When vanadium replacing Ta in tantalum carbide (TaC) [Fm-3m] is calculated with PBEsol on r2SCAN geometries, the magnetic moment on the V atom is 0 μB.